DFT results

- K2Zn2CrSe4 (C2/m): r2SCAN+rVV10 electron density of states mass 5.9 m_e, effective density of conduction states at 300 K 3.6e+20 per cm³, distance to the next conduction band of its spin 1.15 eV, hole mass 14 m_e, hole density of states mass 11 m_e, effective density of valence states at 300 K 9.6e+20 per cm³
- ZnCuF6 (P-31c, trigonal): r2SCAN shear modulus 35.1 GPa, Young's modulus 86.6 GPa, Poisson ratio 0.23, density 4.53 g/cm³, hydrostatic bulk modulus 52.7 GPa, universal anisotropy index 0.41
- Ge3Te4 (R-3m, rhombohedral): r2SCAN+rVV10 electrons per atom (filled shells, Ge 4s) 1.7, band centre from the Fermi level (filled shells, Ge 4s) -7.80 eV, electrons per atom (filled shells, Ge 4p) 2.4, electrons per atom (filled shells, Te 5s) 1.8, band centre from the Fermi level (filled shells, Te 5s) -11.18 eV, electrons per atom (filled shells, Te 5p) 4.1
- selenium disulfide (P1, triclinic): r2SCAN+rVV10 shear modulus 6.2 GPa, Young's modulus 15.6 GPa, Poisson ratio 0.25, density 2.90 g/cm³, hydrostatic bulk modulus 10.0 GPa, universal anisotropy index 1.6
- SnZnAgZr (Pmmm, orthorhombic): r2SCAN nearest neighbours (Ag–Zn) 2.95 Å, nearest neighbours (Zr–Sn) 2.95 Å
- strontium hafnate (P4mm, tetragonal): r2SCAN energy above hull 39 meV/atom, cohesive energy 6.95 eV/atom, density 7.47 g/cm³, formation energy with spin-orbit coupling -3.612 eV/atom [expt.: SrHfO3 (monoclinic): formation enthalpy = -1783.6 kJ/mol (298 K); SrHfO3 (perovskite): density = 7.74 g/cm³ (from unit-cell volume)]
- Ti2CaSrO6 (Cmcm, orthorhombic): r2SCAN electron mass (along c) 0.56 m_e, electron mass (along b) 0.60 m_e, electron mass (along a) 2.4 m_e
- WCa2O5 (C2, monoclinic): r2SCAN field gradient Vzz (Ca) 2.69 ×10²¹ V/m², field gradient's asymmetry (Ca) 0.73, quadrupole coupling size (Ca) 2.66 MHz, highest NQR line (Ca) 0.536 MHz, field gradient Vzz (W) 54.6 ×10²¹ V/m², field gradient's asymmetry (W) 0.38